First-principles data

Formula & Space group & Case & Functional & Remark & Result \\
\hline
TiF4 on the bare (101) surface of anatase TiO2 & - & non-dissociative adsorption, θ = 0.86 nm⁻² & HSE06-D3//r2SCAN+rVV10 & not checked against measurements & E_ads (negative for stable adsorption) -1.41 eV \\
amorphous InGaZnO4 & - & O atom (bonded to 2 In and 1 Zn; 3.74 Å from the defect) at an O vacancy (charge 0; the missing O was bonded to 1 In, 2 Ga and 1 Zn; nearest metals Ga at 1.5 Å, Ga at 1.7 Å, Zn at 2.2 Å, In at 2.4 Å and Ga at 3.5 Å) & r²SCAN & not checked against measurements; a learned potential made the glass; with the core hole its sign may differ & initial-state ΔBE(O 1s) vs. the O mean in the defect-free film -0.61 eV; initial-state chemical shift of the O 1s XPS binding energy from the same atom's defect-free value 0.03 eV \\
Al7BN8 & Cm & Mo on B's site, an ordered alloy & r²SCAN & the spin is unsure & number of unpaired electrons in the +3 charge state 0.0; number of unpaired electrons in the +2 charge state 1; number of unpaired electrons in the +1 charge state 2; number of unpaired electrons in the -1 charge state 4; Mo local moment for q = +2 (PAW sphere) 0.79 Bohr magnetons; Mo local moment for q = +1 (PAW sphere) 1.60 Bohr magnetons \\
F on O's site in amorphous In-Ga-Zn oxide (In:Ga:Zn = 4:2:3) & - & at an O site originally bonded to Ga at 1.80 Å, Zn at 1.89 Å, In at 2.14 Å & HISS & a learned potential made the glass; not checked against measurements; one site in one model; the ion has left its site, so it's more like an interstitial near a neutral vacancy & Ec − ε(+1/-1) -0.40 eV \\
Sc2RuSi2 & C2/m & structure optimized with r2SCAN, axes chosen so that a > c > b & HSE06 + Boltzmann transport with a constant mean free path & the same calculation in r2SCAN missed its lab check; so anisotropic that a polycrystal's value can lie far from the mean & single-band carrier concentration at 295 K from the absolute value of the mean RH 1.28 ×10²² cm⁻³; Hall mobility per nanometre of carrier mean free path (T = 295 K) 0.982 cm²/(V s) \\
a shorted capacitor of wurtzite Ga0.67Sc0.33N (0001) between N-ended WN(0001) electrodes & - & 8 cation planes thick, ordered alloy with zigzag chains of the rarer cation, NiAs-type WN strained to fit the film, abrupt single-domain model, at the interface that the polarization points toward & r2SCAN+rVV10 & not checked against measurements; an electrode reconstructed & d(outermost film cations–first electrode plane) 2.01 angstrom; vertical buckling in the electrode's terminating layer at the interface 0.06 angstrom; electrode Bader charge (half nearest the interface) -4.98 e/nm²; Bader atomic charge averaged over the film's outermost N atoms -1.63 e; maximum height of the film's N atoms above its outermost cation plane -0.61 angstrom \\
a-Ga2O3 & - & Ga atom (neighbours O at 1.77, 1.82, 1.87 and 1.88 Å; nearest metal Ga at 2.80 Å; 5.43 Å from the defect) at an O vacancy holding one H (charge 0; as H on metal; the missing O was bonded to 3 Ga; nearest metals Ga at 1.7 Å, Ga at 1.8 Å, Ga at 2.4 Å, Ga at 3.0 Å and Ga at 3.2 Å) & r²SCAN & not checked against measurements; a learned potential made the glass; this method's Ga and In couplings were 30 to 70% too small in two measured radicals; the isotropic part lacks core polarization; this form is never the stable one in HSE06 & Fermi contact term of the ⁶⁹Ga nucleus 28.8 MHz; gallium-69 principal hyperfine value of least magnitude 27.0 MHz; ⁶⁹Ga hyperfine tensor eigenvalue of second-largest magnitude 27.4 MHz; ⁶⁹Ga hyperfine coupling Azz (largest-magnitude principal value) 32.1 MHz \\
(111) surface of germanium with one Cl atop every top-layer Ge atom & - & etch step (*Ge)GeCl3 + HCl(g) → *GeH + GeCl4(g) (HCl breaking the last Ge-Ge back bond; once the site has reacted with 2 HCl), A = 1.25 nm² per surface cell & r2SCAN+rVV10 & includes the strain of a crowded layer & ΔZPE of adsorption before reaction 0.02 eV \\